First-principles data

Crystal & Space group & Case & Functional & Remark & Highest-frequency Γ mode without LO–TO splitting [cm^-1] & expt. \\
\hline
Cd$_3$Mg$_2$S$_4$Te & R3m, no. 160 & constrained to the Mg$_2$Zn$_3$S$_4$Te lattice & MACE-MPA-0 (machine-learned potential) & without LO-TO splitting & 431 & - \\
MnScKCl$_6$ & P312, no. 149 & - & HSE06 & without LO-TO splitting & 315 & - \\
AlCdSiN$_3$ & P2$_1$, no. 4 & (100) plane strained biaxially by -3% & HSEsol & without LO-TO splitting & 964 & - \\
β′-MoO$_3$ & - & +6.75% shear, axes [010] and [001] & PBEsol & without LO-TO splitting & 1009 & unstrained MoO3 (Pnma): highest zone-centre phonon 996 cm⁻¹ (298 K, b_u Mo-O1 stretch, infrared spectroscopy) \\
InZn$_2$AgSe$_4$ & I-42m, no. 121 & - & PBEsol & without LO-TO splitting & 219 & - \\
AlHf$_4$PC$_2$ & P-6m2, no. 187 & constrained to the Hf$_4$InPC$_2$ lattice & r2SCAN & without LO-TO splitting & 535 & - \\
B20 CrSi & - & - & r2SCAN & without LO-TO splitting & 493 & - \\
ScSr$_2$PO$_6$ & I4/mmm, no. 139 & constrained to the Sr$_2$ScSbO$_6$ lattice & PBEsol & without LO-TO splitting & 647 & - \\